compound	space group	case	theory	remark	result
Si6GeC5	P31m	-1.5% uniaxial strain along [11-20]	r2SCAN	-	hole effective mass m_h* harmonically averaged over directions 0.527 m_e; E_strain 3.416 meV atom⁻¹; uniaxial tensile stress (negative in compression) -6.156 GPa
Ti3SnSe8	-	sheet	PBEsol	-	a 7.174 Å; mean nearest-neighbour (NN) spacing 2.562 Å; vertical height h between the lowest and highest atoms 3.121 Å; minimum first-shell distance around Ti 2.550 Å; distance from Ti to its farthest first-shell neighbor 2.556 Å
Al3 Te4	Fd-3m, No. 227	-	PBE	without LO-TO splitting	maximum zone-center phonon frequency (no LO-TO splitting) 304 1/cm
GdPtHgMg	F-43m	at 1.5 GPa	PBE	-	electronic DOS in a window of about ±0.2 eV centered on the Fermi energy 0.610 states/eV per atom; DOS spin polarization near E_F -5.08 %; highest spin moment of any atom 6.966 Bohr magnetons